Simulation summary

We ran r2SCAN+rVV10 on CsKVS3 (C2/m) and found that its elastic stiffness C11 is 42.4 GPa, its elastic stiffness C12 is 8.7 GPa, its elastic stiffness C13 is 15.5 GPa, its elastic stiffness C22 is 44.0 GPa, its elastic stiffness C23 is 8.7 GPa and its elastic stiffness C33 is 47.4 GPa.
When Ta2NbMo (P4/mmm) is calculated with r2SCAN, the elastic stiffness C11 is 307 GPa, the elastic stiffness C12 is 168 GPa, the elastic stiffness C13 is 159 GPa, the elastic stiffness C33 is 291 GPa, the elastic stiffness C44 is 37.3 GPa and the elastic stiffness C66 is 30.6 GPa.
We ran r2SCAN on AuSc6Se3S2 (C2/m) and found that its elastic stiffness C46 is 20.8 GPa.
When Y3CuSiS7 (P6_3) is calculated with r2SCAN, the elastic stiffness C11 is 134 GPa, the elastic stiffness C12 is 43.2 GPa, the elastic stiffness C13 is 54.8 GPa, the elastic stiffness C33 is 92.1 GPa and the elastic stiffness C44 is 40.3 GPa.
When C11H14O3S2 (P2_1) is calculated with r2SCAN+rVV10, the elastic stiffness C46 is -2.2 GPa.
We ran r2SCAN+rVV10 on ZnIn2Te3Se (P1) and found that its elastic stiffness C11 is 47.3 GPa, its elastic stiffness C12 is 27.5 GPa, its elastic stiffness C13 is 25.1 GPa, its elastic stiffness C22 is 48.1 GPa, its elastic stiffness C23 is 25.1 GPa and its elastic stiffness C33 is 46.9 GPa.
When SrLa2Au6 (P6/mmm) is calculated with r2SCAN, the elastic stiffness C11 is 129 GPa, the elastic stiffness C12 is 114 GPa, the elastic stiffness C13 is 47.0 GPa, the elastic stiffness C33 is 76.7 GPa and the elastic stiffness C44 is 19.5 GPa.
When ScNb2B6 (P6/mmm) is calculated with r2SCAN, the elastic stiffness C11 is 610 GPa, the elastic stiffness C12 is 80.6 GPa, the elastic stiffness C13 is 143 GPa, the elastic stiffness C33 is 440 GPa and the elastic stiffness C44 is 252 GPa.